Calculated properties

BaSb (P-6m2) by derived from the RPA on formation and cohesion (on PBEsol's orbitals) -> compound E_f per Ba atom (RPA) -2.28 eV